Simulation summary

According to PBEsol at r2SCAN's lattice, interstitial O in InGaZnO4 in P2/m (Ga and Zn ordered in rows, charge 0, C1 but nearly Cs symmetry) has a bond length r(O–O) in the defect center of 1.442 angstrom.

According to RPBE at r2SCAN's lattice, silicon-site arsenic next to interstitial oxygen (As(Si)–O(i)) in alpha-quartz SiO2 (defect charge +1, C1 point symmetry) has a bond length r(O–O) in the defect center of 1.489 angstrom.

At the PBEsol at r2SCAN's lattice level, hafnium-site titanium next to interstitial oxygen (Ti(Hf)–O(i)) in monoclinic HfO2 (defect charge 0, O site with CN = 3, C1 point symmetry) shows a bond length r(O–O) in the defect center of 1.474 angstrom.

At the r²SCAN level, Ti on Ga's site next to interstitial O in beta-Ga2O3 in C2/m (charge +1, at a 6-fold site of Ga and a 3-fold site of O, C1 symmetry) shows a bond length r(O–O) in the defect center of 1.491 angstrom and a total magnetic moment (spin contribution) of 0 Bohr magnetons.

At the r2SCAN+rVV10 level, an O atom (in C2H6AlO3; bonded to O and Al; accepting an H bond from O) of the adsorbed product of the step O-AlMe2* + O3 → O-AlMe(OOOMe)* (earlier: AlMe3 monomer binds at O-H and loses Me as CH4) on hydroxylated α-Al2O3(0001), with 15.3 bridging OH per nm² (coverage 0.73 per nm²) (remark: the product may have lower forms) shows a bond distance R(O–O) of 1.43 angstrom, a d(O–Al) of 1.85 angstrom, a H-bond distance as acceptor, measured to the H on the donor O of 1.83 angstrom and a z − z(top heavy atom of the adsorbate-free surface) of 2.2 angstrom.

At the HSE06 at r2SCAN's lattice level, hafnium-site tantalum next to interstitial oxygen (Ta(Hf)–O(i)) in ordered Hf0.5Zr0.5O2 in Pc, no. 7 (polar ortho. phase, Hf and Zr (001) planes stacked alternately, O site of coordination number 3, net charge +1, C1 defect symmetry) shows a bond length r(O–O) in the defect center of 1.412 angstrom.